DFT results

Compound; Space group; Case; Functional; Remark; Result; experiment
Ba2RuTaO6; Fm-3m; -; r²SCAN; -; "max. atomic moment 0.62 μ_B; volume magnetization μ0M 0.09 T; energy change from FM to the most stable non-FM ordering 40 meV per magnetic atom"; -
CaO6V2; Cmce, No. 64; -; r2SCAN+rVV10; -; formation energy from the elements -2.85 eV atom⁻¹; CaO6V2 (C2/m): formation enthalpy -2330 kJ/mol (298 K)
1T-CoTe2; -; -; r2SCAN+rVV10; -; "density ρ 7.74 g/cm^3; energy above the convex hull of competing phases 21 meV atom⁻¹; cohesive energy Ec 3.50 eV atom⁻¹; electronic density of states at the Fermi level N(EF) 0.45 per eV per atom"; CoTe2 (marcasite, Pnnm): density 8 g/cm³ (from X-ray cell), cohesive energy 3.1 eV per atom (atomization enthalpy at 298 K, emf cell)
I6Na2Te; P312, No. 149; -; HSE; -; computed electronic band gap 2.65 eV; -
Ag3Al2La3; Cm, No. 8; -; r²SCAN; -; "density ρ 6.65 g/cm^3; energy above the convex hull of competing phases 6 meV atom⁻¹; cohesive energy Ec 3.84 eV atom⁻¹; electronic density of states at the Fermi level N(EF) 0.68 per eV per atom"; -
TaGa2Ge2; Cmcm; -; r²SCAN; -; computed electronic band gap 0.00 eV; -
Co3Ga2; R-3m, No. 166; -; r2SCAN+rVV10; -; "density ρ 9.13 g/cm^3; energy above the convex hull of competing phases 18 meV atom⁻¹; cohesive energy Ec 4.36 eV atom⁻¹; electronic density of states at the Fermi level N(EF) 0.37 per eV per atom"; -
AlC2NSi2; P6_3mc, No. 186; (10-10) facet; r²SCAN; -; surface energy γ 2.59 J/m2; -
Mg2O5Ta2; R-3, No. 148; -; r²SCAN; -; cell volume per atom 11.2 Å³ per atom; -
Mn6NbW; P4/mmm, No. 123; -; r²SCAN; the magnetic order is undecided; net magnetic moment μ 1.25 Bohr magnetons per atom; -
S2Te; P2_12_12_1, No. 19; -; r2SCAN+D4; -; cell volume per atom 30.1 Å³ per atom; -
P6Si7Zn3; P-42m, No. 111; -; LAK; -; formation energy from the elements -0.30 eV atom⁻¹; -
TiNb2O5; P-1; -; r2SCAN+U; -; cell volume per atom 12.0 Å³ per atom; -
Cr3MnB8; R-3m; no spin; r²SCAN; -; formation energy from the elements -0.30 eV atom⁻¹; -
B20 CoSi; -; -; revTPSS; -; "density ρ 6.89 g/cm^3; electronic density of states at the Fermi level N(EF) 0.15 per eV per atom"; density 6.5 g/cm³ (B20)
B4Bi7CoO18; P1, No. 1; -; HSE; -; computed electronic band gap 2.58 eV; -